DFT results

Task: estimate the r2SCAN+rVV10 result for Ni-doped monoclinic ZrO$_2$ (P21/c) with Ni on 9.38% of cation sites and charge-compensating vacancies on 4.69% of O sites (unstressed, disorder represented by a single Zr$_{29}$Ni$_3$O$_{61}$ quasirandom cell).
Answer: effective coordination number of Ni 5.1, mean bond length of Ni 2.057 Å, effective coordination number of Zr 6.5, mean bond length of Zr 2.130 Å, effective coordination number of O 3.4 and mean bond length of O 2.126 Å